Simulation summary

AsFe<sub>4</sub>La<sub>2</sub>N<sub>2</sub>P (Amm2, orthorhombic)
functional: r²SCAN
density of states within about 0.4 eV of the Fermi energy: 0.501 states/eV per atom
electron spin polarization in an energy window around E<sub>F</sub>: -33.70 %
Voigt–Reuss–Hill shear modulus: 74.23 GPa
E<sub>VRH</sub>: 182.2 GPa
Poisson's ratio (Hill): 0.228
isotropic aggregate V<sub>P</sub>: 5.512 km/s

AlNNbTi (P-6m2, hexagonal), neutral Ti self-interstitial, 32-atom cell
functional: WC
density of states within about 0.4 eV of the Fermi energy: 0.507 states/eV per atom

MnNb<sub>8</sub> (I4/mmm, tetragonal)
functional: HSE12s
density of states within about 0.4 eV of the Fermi energy: 0.991 states/eV per atom

Ga<sub>2</sub>Mn<sub>2</sub>Se<sub>5</sub>, 2D slab
functional: GGA-PBEsol
remark: not the ground state
density of states within about 0.4 eV of the Fermi energy: 0.311 states/eV per atom
electron spin polarization in an energy window around E<sub>F</sub>: -6.05 %
largest single-site spin moment (m<sub>max</sub>): 4.121 μ_B